{"compound": "Al2Hf2O7", "space_group": "Fd-3m", "system": "(211) surface", "method": "DFT (PBEsol)", "remark": "perhaps lowered by a distortion", "surface energy per unit area [J m⁻²]": 1.06}
{"compound": "(11-20)-oriented AlRhF6 surface", "space_group": "R-3, rhombohedral", "method": "DFT (r2SCAN)", "surface energy per unit area [J m⁻²]": 1.14}
{"compound": "(001)-oriented Pd4Hg3Cd surface", "space_group": "I4/mmm, tetragonal", "method": "DFT (r2SCAN)", "surface energy per unit area [J m⁻²]": 1.11}
{"compound": "(100)-oriented SrLa2O4 surface", "space_group": "Pnma, orthorhombic", "method": "DFT (r2SCAN)", "surface energy per unit area [J m⁻²]": 0.83}
{"compound": "(114)-oriented V5W3Re10Al2 surface", "space_group": "I4/mmm, tetragonal", "method": "DFT (r2SCAN)", "surface energy per unit area [J m⁻²]": 3.72}
{"compound": "(11-22)-oriented GaSeBr surface", "space_group": "P3m1, trigonal", "method": "r2SCAN+D4", "surface energy per unit area [J m⁻²]": 0.36}
{"compound": "(110)-oriented Hf2Ta4Rh5Ir2Sb7 surface", "space_group": "P1, triclinic", "method": "DFT (r2SCAN)", "remark": "may be polar", "surface energy per unit area [J m⁻²]": 1.84}
{"compound": "Ag3Au8", "space_group": "C2/m", "system": "(010) surface", "method": "DFT (r2SCAN)", "surface energy per unit area [J m⁻²]": 1.05}
{"compound": "(10-14)-oriented Ac3AsSe3 surface", "space_group": "R3c, rhombohedral", "method": "DFT (r2SCAN)", "surface energy per unit area [J m⁻²]": 0.82}
{"compound": "K2Pb2Te3", "space_group": "I213", "system": "(301) surface", "method": "r2SCAN+rVV10", "surface energy per unit area [J m⁻²]": 0.35}
{"compound": "(10-14)-oriented Hf2C surface", "space_group": "R-3m, rhombohedral", "method": "DFT (r2SCAN)", "surface energy per unit area [J m⁻²]": 1.97}
{"compound": "(20-21)-oriented UTaC2 surface", "space_group": "P63/mmc, hexagonal", "method": "DFT (r2SCAN)", "surface energy per unit area [J m⁻²]": 2.29}
{"compound": "(001)-oriented Ba2SrIn2Se6 surface", "space_group": "C2/m, monoclinic", "method": "r2SCAN+rVV10", "surface energy per unit area [J m⁻²]": 0.45}
{"compound": "(001)-oriented BaNi2P4 surface", "space_group": "Fddd, orthorhombic", "system": "no spin", "method": "DFT (r2SCAN)", "surface energy per unit area [J m⁻²]": 0.68}
{"compound": "(21-30)-oriented V2W surface", "space_group": "P-3m1, trigonal", "method": "DFT (r2SCAN)", "surface energy per unit area [J m⁻²]": 3.12}
{"compound": "MgCd4O5", "space_group": "I4/m", "system": "(001) surface", "method": "DFT (r2SCAN)", "surface energy per unit area [J m⁻²]": 0.78}
{"compound": "Ni3Ru2Al6", "space_group": "I4/mmm", "system": "(001) surface, no spin", "method": "DFT (r2SCAN)", "surface energy per unit area [J m⁻²]": 1.47}
{"compound": "(112)-oriented MgPt2Zn surface", "space_group": "I4/mmm, tetragonal", "method": "DFT (r2SCAN)", "surface energy per unit area [J m⁻²]": 1.42}
{"compound": "(001)-oriented Ti4N5H surface", "space_group": "I4, tetragonal", "method": "DFT (r2SCAN)", "surface energy per unit area [J m⁻²]": 1.43}
{"compound": "(0001)-oriented RbLa3In2Te3 surface", "space_group": "P3m1, trigonal", "method": "r2SCAN+rVV10", "surface energy per unit area [J m⁻²]": 0.47}
{"compound": "(100)-oriented Mg5Sn3P6Te2 surface", "space_group": "I-43m, cubic", "method": "r2SCAN+rVV10", "surface energy per unit area [J m⁻²]": 0.92}
{"compound": "(100)-oriented BaAg2SnS4 surface", "space_group": "I222, orthorhombic", "method": "r2SCAN+rVV10", "surface energy per unit area [J m⁻²]": 0.44}
{"compound": "(001)-oriented boron monoselenide surface", "space_group": "Cmc21, orthorhombic", "method": "r2SCAN+rVV10", "surface energy per unit area [J m⁻²]": 0.14}
{"compound": "(010)-oriented MgZnP2Se6 surface", "space_group": "P21, monoclinic", "method": "r2SCAN+rVV10", "surface energy per unit area [J m⁻²]": 0.13}